{"compound": "In5S5Cl", "space_group": "P21/m", "method": "HSE06@PBE", "calculated smallest direct gap [eV]": 2.067}